Task: estimate the PBEsol result for gamma-AlTi (P4/mmm, tetragonal) (+3% biaxial strain in the (001) plane, other dimensions held).
Answer: bulk resistivity × MFP, basal plane 8.488 10⁻¹⁶ Ω m², ρ0 × λ (∥ c) 10.66 10⁻¹⁶ Ω m², strain energy per atom 23.01 meV/atom and mean in-plane stress (negative in compression) 7.166 GPa

Task: estimate the r2SCAN result for AlCu (P3m1, trigonal).
Answer: bulk resistivity × MFP, basal plane 10.85 10⁻¹⁶ Ω m² and ρ0 × λ (∥ c) 10.78 10⁻¹⁶ Ω m²

Q: What does r2SCAN give for ordered W0.5Mo0.5N (P-6m2, hexagonal) (on the lattice of TiMoN2)?
A: The bulk resistivity × MFP, basal plane is 6.245 10⁻¹⁶ Ω m² and the ρ0 × λ (∥ c) is 4.643 10⁻¹⁶ Ω m².

Task: estimate the PBEsol result for rock salt HfN (+2% biaxial strain in the (001) plane).
Answer: bulk resistivity × MFP, basal plane 6.827 10⁻¹⁶ Ω m², ρ0 × λ (∥ c) 6.503 10⁻¹⁶ Ω m², strain energy per atom 18.02 meV/atom and mean in-plane stress (negative in compression) 12.20 GPa

Q: What does PBEsol give for B11 ZrAg (P4/nmm)?
A: The bulk resistivity × MFP, basal plane is 11.57 10⁻¹⁶ Ω m² and the ρ0 × λ (∥ c) is 15.19 10⁻¹⁶ Ω m².

Q: What does RPBE give for fluorite-type CoSi2 (Fm-3m, cubic) (-3% uniaxial strain along [001])?
A: The bulk resistivity × MFP, basal plane is 9.044 10⁻¹⁶ Ω m², the ρ0 × λ (∥ c) is 10.01 10⁻¹⁶ Ω m², the strain energy per atom is 4.969 meV/atom and the uniaxial stress (tension positive) is -4.189 GPa.

Task: estimate the r2SCAN result for Mo2NP (P-6m2).
Answer: bulk resistivity × MFP, basal plane 11.99 10⁻¹⁶ Ω m² and ρ0 × λ (∥ c) 6.942 10⁻¹⁶ Ω m²

Task: estimate the PBEsol result for PtRuSi2Zr (I-4m2, tetragonal).
Answer: bulk resistivity × MFP, basal plane 16.16 10⁻¹⁶ Ω m², ρ0 × λ (∥ c) 9.209 10⁻¹⁶ Ω m², Poisson's ratio νH in the Hill approximation 0.293, longitudinal wave velocity of the polycrystalline aggregate 5.971 km s⁻¹, transverse sound velocity vt of the polycrystalline aggregate 3.228 km s⁻¹ and Debye temperature from elastic wave velocities 431.5 K

Q: What does r2SCAN give for hexagonal close-packed Mg (+1.5% biaxial strain in the (0001) plane, other dimensions held)?
A: The bulk resistivity × MFP, basal plane is 10.73 10⁻¹⁶ Ω m², the ρ0 × λ (∥ c) is 9.896 10⁻¹⁶ Ω m², the strain energy per atom is 3.485 meV/atom and the mean in-plane stress (negative in compression) is 1.396 GPa.

Task: estimate the r2SCAN result for kotulskite (PdTe).
Answer: bulk resistivity × MFP, basal plane 13.40 10⁻¹⁶ Ω m² and ρ0 × λ (∥ c) 7.076 10⁻¹⁶ Ω m²

Task: estimate the PBEsol result for HfN2Ta (P-6m2, hexagonal) (on the lattice of HfMoN2).
Answer: bulk resistivity × MFP, basal plane 18.85 10⁻¹⁶ Ω m² and ρ0 × λ (∥ c) 8.284 10⁻¹⁶ Ω m²

Q: What does r2SCAN give for Ti2Li (I4/mmm)?
A: The bulk resistivity × MFP, basal plane is 18.62 10⁻¹⁶ Ω m² and the ρ0 × λ (∥ c) is 13.73 10⁻¹⁶ Ω m².

Task: estimate the PBEsol result for ordered Zr0.5Hf0.5C (P4/mmm, tetragonal) (on the lattice of ZrTaC2).
Answer: bulk resistivity × MFP, basal plane 29.45 10⁻¹⁶ Ω m², ρ0 × λ (∥ c) 28.42 10⁻¹⁶ Ω m², Poisson's ratio νH in the Hill approximation 0.227, longitudinal wave velocity of the polycrystalline aggregate 7.481 km s⁻¹, transverse sound velocity vt of the polycrystalline aggregate 4.446 km s⁻¹ and Debye temperature from elastic wave velocities 645.1 K

Task: estimate the PBEsol result for CuRh (P-3m1).
Answer: bulk resistivity × MFP, basal plane 6.146 10⁻¹⁶ Ω m² and ρ0 × λ (∥ c) 7.881 10⁻¹⁶ Ω m²

Task: estimate the PBEsol result for AgAl2Cu (P4/mmm, tetragonal).
Answer: bulk resistivity × MFP, basal plane 7.567 10⁻¹⁶ Ω m² and ρ0 × λ (∥ c) 7.246 10⁻¹⁶ Ω m²

Q: What does r2SCAN give for ω-Ti?
A: The bulk resistivity × MFP, basal plane is 18.75 10⁻¹⁶ Ω m² and the ρ0 × λ (∥ c) is 21.21 10⁻¹⁶ Ω m².

Q: What does PBEsol give for In (I4/mmm, tetragonal) (at 1.5 GPa)?
A: The bulk resistivity × MFP, basal plane is 6.439 10⁻¹⁶ Ω m² and the ρ0 × λ (∥ c) is 7.367 10⁻¹⁶ Ω m².

Task: estimate the r2SCAN result for Os (P63/mmc).
Answer: bulk resistivity × MFP, basal plane 6.520 10⁻¹⁶ Ω m² and ρ0 × λ (∥ c) 4.342 10⁻¹⁶ Ω m²

Q: What does PBEsol give for C3HfVW (P3m1, trigonal)?
A: The bulk resistivity × MFP, basal plane is 9.950 10⁻¹⁶ Ω m², the ρ0 × λ (∥ c) is 13.51 10⁻¹⁶ Ω m², the Poisson's ratio νH in the Hill approximation is 0.241, the longitudinal wave velocity of the polycrystalline aggregate is 6.913 km s⁻¹, the transverse sound velocity vt of the polycrystalline aggregate is 4.037 km s⁻¹ and the Debye temperature from elastic wave velocities is 611.8 K.

Task: estimate the r2SCAN result for MoP (P-6m2).
Answer: bulk resistivity × MFP, basal plane 13.06 10⁻¹⁶ Ω m² and ρ0 × λ (∥ c) 9.187 10⁻¹⁶ Ω m²

Task: estimate the PBEsol result for PtRh3 (P-6m2, hexagonal).
Answer: bulk resistivity × MFP, basal plane 4.442 10⁻¹⁶ Ω m² and ρ0 × λ (∥ c) 3.704 10⁻¹⁶ Ω m²

Task: estimate the PBEsol result for C2HfTa (P-3m1, trigonal) (on the lattice of TaNbC2).
Answer: bulk resistivity × MFP, basal plane 11.73 10⁻¹⁶ Ω m² and ρ0 × λ (∥ c) 13.45 10⁻¹⁶ Ω m²

Task: estimate the r2SCAN result for VWCN (P3m1).
Answer: bulk resistivity × MFP, basal plane 38.99 10⁻¹⁶ Ω m² and ρ0 × λ (∥ c) 44.23 10⁻¹⁶ Ω m²

Q: What does r2SCAN give for C2TaZr (P-6m2, hexagonal)?
A: The bulk resistivity × MFP, basal plane is 10.26 10⁻¹⁶ Ω m² and the ρ0 × λ (∥ c) is 7.722 10⁻¹⁶ Ω m².

Task: estimate the PBEsol result for AlB2-type B2Nb (P6/mmm, hexagonal) (+0.5% uniaxial strain along [0001]).
Answer: bulk resistivity × MFP, basal plane 6.001 10⁻¹⁶ Ω m², ρ0 × λ (∥ c) 6.079 10⁻¹⁶ Ω m², strain energy per atom 0.237 meV/atom and uniaxial stress (tension positive) 1.901 GPa

Q: What does RPBE give for hcp K?
A: The bulk resistivity × MFP, basal plane is 20.95 10⁻¹⁶ Ω m² and the ρ0 × λ (∥ c) is 20.79 10⁻¹⁶ Ω m².

Task: estimate the r2SCAN result for Ta (Im-3m, cubic) (+1% biaxial strain in the (001) plane, other dimensions held).
Answer: bulk resistivity × MFP, basal plane 4.470 10⁻¹⁶ Ω m², ρ0 × λ (∥ c) 4.333 10⁻¹⁶ Ω m², strain energy per atom 4.992 meV/atom and mean in-plane stress (negative in compression) 4.199 GPa

Q: What does LDA give for Cu (-2.25% biaxial strain in the (001) plane, other dimensions held)?
A: The bulk resistivity × MFP, basal plane is 6.116 10⁻¹⁶ Ω m², the ρ0 × λ (∥ c) is 6.064 10⁻¹⁶ Ω m², the strain energy per atom is 17.16 meV/atom and the mean in-plane stress (negative in compression) is -11.97 GPa.

Q: What does PBEsol give for AlCNNb (P3m1, trigonal)?
A: The bulk resistivity × MFP, basal plane is 11.55 10⁻¹⁶ Ω m² and the ρ0 × λ (∥ c) is 16.95 10⁻¹⁶ Ω m².

Q: What does PBEsol give for CN2TiW2 (P-6m2, hexagonal)?
A: The bulk resistivity × MFP, basal plane is 18.72 10⁻¹⁶ Ω m², the ρ0 × λ (∥ c) is 104.0 10⁻¹⁶ Ω m², the Poisson's ratio νH in the Hill approximation is 0.204, the longitudinal wave velocity of the polycrystalline aggregate is 7.547 km s⁻¹, the transverse sound velocity vt of the polycrystalline aggregate is 4.601 km s⁻¹ and the Debye temperature from elastic wave velocities is 704.1 K.

Task: estimate the r2SCAN result for NaTiS2 (R-3m).
Answer: bulk resistivity × MFP, basal plane 11.13 10⁻¹⁶ Ω m² and ρ0 × λ (∥ c) 194.6 10⁻¹⁶ Ω m²

Task: estimate the PBEsol result for L10 PdZn.
Answer: bulk resistivity × MFP, basal plane 14.67 10⁻¹⁶ Ω m² and ρ0 × λ (∥ c) 7.212 10⁻¹⁶ Ω m²